First-principles data

- Ge, Ar(i): DFT-r2SCAN Bader charge of the Ar atom (defect charge 0) -0.19 e
- aluminum nitride (AlN), C(i), charge +3, spin 1/2, about C3v symmetry, nucleus: Al with 4 N at 1.87 to 1.92 Å, 3.94 Å from the atom with the most spin, mean of 3 alike: PBEsol on HSE06 geometries (remark: this charge is never the stable one; a lower, rearranged state exists; the isotropic part lacks core polarization) isotropic ²⁷Al hyperfine coupling a 4.78 MHz, axial ²⁷Al hyperfine coupling b (A∥ = a + 2b) 0.28 MHz
- an extra Cd atom in fluorosilicate glass (SiOF) with 7% F, charge 0, mean over cells' lowest sites: DD-PBE0 on r2SCAN geometries (remark: not checked against measurements; the glass is a bond-switching model) solution energy (against a free Cd atom) 0.25 eV
- amorphous Ga-Zn oxide (Ga:Zn = 2:1), O atom (bonded to 3 Zn at 1.81 to 1.91 Å), defect-free, quenched sample 2: HSE06 on r2SCAN geometries (remark: such values missed their lab check; a learned potential made the glass) quadrupole coupling C_Q of ¹⁷O 5.37 MHz
- hexagonal RhB: r2SCAN+SOC (remark: not checked against measurements) product ρλ of resistivity and mean free path (constant mean free path, along a) 22.6 ×10⁻¹⁶ Ω m², product ρλ of resistivity and mean free path (constant mean free path, along c) 13.3 ×10⁻¹⁶ Ω m², product ρλ of resistivity and mean free path (constant mean free path, averaged over directions) 18.4 ×10⁻¹⁶ Ω m²
- α-AlF3(01-12) at its sixfold site, ligand transfer F* + BCl3 → Cl* + BFCl2, which hands Cl to a top Al atom (originally bonded to 6 F; already with 1 Cl in place of as many F), 1.92 nm² cell: ωB97M-V//r2SCAN+rVV10 (remark: not checked against measurements) adsorption energy before reaction (negative if bound) -1.05 eV
- polar orthorhombic (Pca21) HfO2 with Y on 6.25% of the cation sites and compensating vacancies on 1.56% of the O sites, (111) film at 0% biaxial strain, one quasi-random Hf30Y2O63 cell: r2SCAN+rVV10 mean Born effective charge of Y 3.96 e, mean Born effective charge of Hf 5.17 e, mean Born effective charge of O -2.59 e
- La2C2Cl (space group C2/c), r2SCAN structure, axes b < c < a: DFT-r2SCAN mean Fermi velocity 6.30 ×10⁵ m/s
- dehydrated a-SiO2 (strained, exposed Si sites, 1.4 free OH nm⁻²), C atom (in C4F6; bonded to F and 2 C, and to Si of the surface) of reacted hexafluorobutadiene (inserted into a surface Si-O bond), coverage 0.69 per nm²: PBEsol ΔSCF on r2SCAN+rVV10 geometries (remark: its lab check passed, but had no case like this; one small patch, and a learned potential made the glass; the surface is metastable, as it has a lower form; other products may be lower) core-level C 1s binding energy (from the vacuum level of the adsorbate-free surface, calibrated to one measured line) 293.29 eV
- the aqueous equilibrium [Cd(H2O)7]²⁺ + HPO4²⁻ ⇌ [Cd(HPO4)(H2O)5] + 2 H2O, ligand, in any protonation state: phosphate: ωB97M-V/SMD//B3LYP-D4 with 12 explicit outer waters (remark: this method missed its lab check; the method's mean absolute error on like measurements is 1.8 log units) log10 of the binding constant at 25 °C 3.9, standard Gibbs energy of reaction at 25 °C -22.4 kJ/mol
- hydroxylated rutile-SnO2(110) carrying 4.7 terminal OH nm⁻² and 4.7 bridging OH nm⁻², reaction O-H* + O-Sn(NMe2)3* → (O)2Sn(NMe2)2* + HNMe2 (later ligand exchange; following O-H* + Sn(NMe2)4 → O-Sn(NMe2)3* + HNMe2; the grafted Sn is bonded to one O and one OH of the surface), 1.29 nm² cell: rev-vdW-DF2//r2SCAN+rVV10 (remark: not checked against measurements; other bonds change too; sensitive to the slab's thickness) reaction energy (to the separated products) 0.67 eV, reaction energy (to the adsorbed products, before desorption) -0.14 eV, desorption energy of the gaseous product 0.80 eV
- underdense amorphous InGaZnO4 of density 4.75 g/cm³, O atom (bonded to 1 In, 1 Ga and 1 Zn; to 2 In, 1 Ga and 1 Zn without the defect; 3.45 Å from the defect) at an O vacancy (charge +2; the missing O was bonded to 3 In and 1 Ga; nearest metals In at 2.4 Å, In at 2.6 Å, Ga at 2.7 Å, In at 3.0 Å and Zn at 3.6 Å): HSE06 on r2SCAN geometries (remark: such values missed their lab check; a learned potential made the glass; the structure isn't a minimum in HSE06; includes a lasting rearrangement of the glass; the sign means little, as η is near 1) quadrupole coupling C_Q of ¹⁷O 5.04 MHz
- CH3C(O)CHC(CH2)O adsorbed on the Ru (10-15) facet: optB88-vdW//rev-vdW-DF2 (remark: the same calculation in rev-vdW-DF2 missed its lab check) formation energy (against CH4(g), H2O(g) and H2(g)) 3.12 eV
- nitrided SiO2 on the 4H-SiC{0001} faces, mean line of the regular Si atoms inside the 4H-SiC in a stack: HSE06 ΔSCF (remark: one small model of the interface) core-level Si 2p binding energy (from the valence band maximum of 4H-SiC, calibrated to one measured line) 99.23 eV
- the reactant complex of the gas-phase ligand exchange Si(CH3)3(N(CH3)2) + Zn(C2H5)2 → Si(CH2CH3)(CH3)3 + Zn(N(CH3)2)(C2H5), singlet: ωB97M-V//ωB97X-D3(BJ) (remark: not checked against measurements) enthalpy at 298 K relative to the separated reactants -40.6 kJ/mol
- rock salt ZrN, V(N)-P(N), in the lowest form on its migration path: RPBE (remark: not checked against measurements) relaxation volume 12.5 Å³
- clean TiN(100), N atom (bonded to 3 H, and to Ti of the surface) of intact adsorbed NH3, coverage 0.86 per nm²: RPBE ΔSCF on r2SCAN+rVV10 geometries (remark: not checked against measurements) core-level N 1s binding-energy shift (relative to N bonded to 3 H in gaseous NH3, after adding the adsorbate-free surface's work function) -2.23 eV
- trigonally bonded (sp²) a-BN, reaction B-N + HF → B-F + H-N of one molecule with one B-N bond, at one 1.46 Å bond picked as typical, with the attacked B bonded to 3 N, and the leaving N to 3 B at angles of 121° and 129° to the bond: r2SCAN+rVV10 (remark: barely checked against measurements; the glass is a bond-switching model; probably about 0.2 eV too low, to judge by coupled cluster on molecules) transition-state energy (relative to the free gas and the empty glass) 0.62 eV, activation barrier (from the molecule's lowest state beside the bond) 1.18 eV
- surface reaction HfHCl_ads → HfH_ads + Cl_ads on HfN(100), Hf/N termination: optB88-vdW//rev-vdW-DF2 (remark: the same calculation in rev-vdW-DF2 missed its lab check; the program warned about an electronic state) activation barrier from the adsorbed reactant 1.06 eV
- Ru-Al compound RuAl (space group Pm-3m), V(Ru): PBEsol + defect scattering theory (remark: not checked against measurements) residual resistivity in the dilute limit 5.90 μΩ cm per at.%
- gas-phase reaction e + TaOBr → TaBr + O⁺ + 2e: B2GP-PLYP-D3(BJ)//ωB97X-D3(BJ) (remark: not checked against measurements; a ground state's spin is unsure; spin-contaminated) thermochemical threshold energy at 0 K 21.83 eV
- the gas-phase reaction P(NMe2)3 + HF → PF(NMe2)2 + HNMe2: CCSD(T)//PBE0-D3(BJ) (remark: not checked against measurements; the barrier from the reactants' complex may be much higher) activation enthalpy at 298 K (one step, from separated reactants) 72.0 kJ/mol
- one W atom on free-standing monolayer 1H-WSe2 with a vacancy of one W and three of its Se neighbours (cut from the upper face), where it lands from below: r2SCAN+rVV10 Bader charge of W 0.78 e, Hirshfeld moment of W 0.00 μB, net spin moment 0 μB, shortest W-Se distance 2.50 Å, shortest W-W distance 2.58 Å
- amorphous oxide with a metal composition of In:Ga:Zn = 3:1:2, O atom (bonded to 3 In, 1 Ga and 1 Zn; to 2 In and 1 Ga without the defect; 3.64 Å from the defect) at interstitial H (charge -1; as H on metal; nearest metals Ga at 1.7 Å, In at 1.9 Å, Zn at 2.2 Å, Ga at 3.0 Å and In at 3.4 Å): DFT-r2SCAN (remark: such values missed their lab check; a learned potential made the glass; the structure isn't a minimum in HSE06; usually not the lowest form at this charge; the sign means little, as η is near 1) quadrupole coupling C_Q of ¹⁷O 1.79 MHz, field-gradient asymmetry η 0.99
- amorphous In-Zn-O with In:Zn = 1:2, Zn atom (bonded to 4 O at 1.95 to 2.13 Å), defect-free, quenched sample 1: LAK on r2SCAN geometries (remark: such values missed their lab check; a learned potential made the glass) quadrupole coupling C_Q of ⁶⁷Zn 23.2 MHz
- an O vacancy near the interface of amorphous HfO2 on amorphous InGa3Zn2O8, 0.1 Å into the amorphous HfO2 from interface 2, at a site bonded to 2 Hf + 1 In + 1 Zn, Fermi level at the VBM of amorphous InGa3Zn2O8, against O2 molecules: DFT-HSE06 (remark: one site in one model; not checked against measurements) formation energy (charge 0) 3.81 eV
- monoclinic ZrO2 of space group P21/c doped with Y (6.25% of cation sites) and Ga (6.25% of cation sites), compensated by vacancies on 3.12% of O sites, stress-free, one quasi-random Zr28Y2Ga2O62 cell: r2SCAN+rVV10 (remark: not checked against measurements) Hill bulk modulus 155 GPa, Hill shear modulus 83 GPa
- Si(111):F with a single F on every topmost Si atom, surface F atom (bonded to Si, and to Hf of the adsorbate; level with the adsorbate-free surface's top heavy atom) beside reacted HfCl4 (split into Cl3FHf (with F from the slab, on F) and Cl (on Si)), coverage 0.87 per nm²: r2SCAN on r2SCAN+rVV10 geometries (remark: an idealized termination; other products may be lower) Bader charge of F (ground state) -0.87 e, Bader charge of F (with the core hole, counting its charge) -0.09 e
- Rh(111) + adatom, reaction Rh* + HCOOH(g) → Rh(HCOO)* + 0.5 H2(g) at the added Rh atom (originally bonded to 3 Rh), 1.55 nm² cell: r2SCAN+rVV10 (remark: not checked against measurements; its electronic state is in doubt; r2SCAN+rVV10's magnetism here may be an artefact) reaction energy of the ligand's uptake -1.41 eV
- α-Al2O3 (space group R-3c), Sb on Al's site, charge -3, spin 1/2, about C1 symmetry, nucleus: O with 3 Al at 1.78 to 1.86 Å and 1 Sb at 2.34 Å, 2.34 Å from the atom with the most spin: DD-PBE0 on HSE06 geometries (remark: this charge is never the stable one) isotropic ¹⁷O hyperfine coupling a -119 MHz, axial ¹⁷O hyperfine coupling b (A∥ = a + 2b) -15.6 MHz, quadrupole coupling eQVzz/h of ¹⁷O 3.75 MHz, net spin on the atom (in its Voronoi cell) 0.107 electrons
- gaseous CH3CHCHC(CH3)O: PBE0-D3(BJ) dipole moment 4.01 D, HOMO energy -7.18 eV, calculated HOMO-LUMO gap 5.74 eV, zero-point energy 309.3 kJ/mol, standard entropy at 298 K 345 J/(mol K)
- bare GaN(10-10) surface, reaction Sc (adatom) + Ga (top layer) → Sc (top layer) + Ga (adatom) (incorporation of an adatom), 1.32 nm² cell: RPBE//r2SCAN+rVV10 (remark: not checked against measurements) incorporation energy (negative if favourable) -1.68 eV